Simulation summary

According to DFT-r2SCAN, a neutral vacant fluorine site (VF) in tantalum dioxyfluoride (Imma) (32-atom cell, μi = μi(pure element)) has a ΔEf of 6.18 eV.
At the DD-PBE0 level, mercury incorporated on the silver sublattice (HgAg) in AgH₃NBr (P2₁/m) (1-in-8 replacement) (remark: doubtful) shows a calculated max. energy gap near EF of 1.886 eV.
At the DFT (LDA) level, Ag₂Cu₃ (I4/mmm) shows an electronic density of states near the Fermi level (within about 0.2 eV) of 0.296 states/eV per atom.
According to LAK, the (0 1 0) facet of PtPdTe₂Se₂ (Pc) (19.6-Å-thick slab) (remark: doubtful: it includes the strain energy of another functional's geometry) has an E_surf of -0.06 J/m^2.
According to PET-MAD-S 1.6 (machine-learned potential), a neutral native indium interstitial (Inᵢ) in Pt₈In₂P (P4/mmm) (33-atom cell, μi = μi(pure element)) has a ΔEf of 2.53 eV.
At the DFT-HSE06 level, Cl substituting for Br in Cs2LiIrBr6 (P-3m1) (1 in 18) shows an a-axis lattice constant of 7.649 Å, a unit cell dimension c of 6.510 Å, a mean dopant–neighbour distance over the 2 closest atoms of 2.436 Å and an atomic volume change ΔΩ/Ω0 of -0.698 %.
According to DFT (LDA), URhIn (P6̄2m) has a total magnetic moment per atom of 0.57 μ_B/atom.
According to LDA+U, the (001) surface of InCrO3 (Pnma) (7.7 Å film) (remark: not the ground state) has an E_vac − E_CBM of 4.80 eV.
At the vdW-DF-cx level, the (110) surface of TaCuZn2 (P4mm) (7.9 Å film) shows an electronic density of states near the Fermi level (within about 0.2 eV) of 0.564 states/eV per atom.
At the r2SCAN+rVV10 level, Ni₄Mn₃Fe (I4/mmm) (remark: doubtful: it relaxed to a cell whose proportions differ from the given one's by over 8%) shows an electronic density of states near the Fermi level (within about 0.4 eV) of 0.626 states/eV per atom, a spin polarization near EF of -52.21 %, a highest Gamma-point phonon wavenumber of the calculated cell of 308.3 cm-1, a largest local magnetic moment (spin contribution) of 3.826 μB, an orbital part of the moment on the most strongly magnetic element of 0.007 μB and a ΔE_mix vs. P4/mmm NiFe and P4/mmm NiMn of 46.95 meV per atom.
At the MACE-MPA-0 (machine-learned potential) level, Ti₃NiAl₆ (Amm2) (remark: doubtful: the cell and its end members may not have kept one structure) shows a ΔE_mix vs. I4/mmm Ti₂Al₃ and I4/mmm Ni₂Al₃ of 45.04 meV per atom.
According to MS1, niobium incorporated on the titanium sublattice (NbTi) in TiRuSi (Pnma) (1-in-8 replacement) (remark: doubtful: it includes the strain energy of another functional's geometry) has a substitution energy E_sub of 0.59 eV.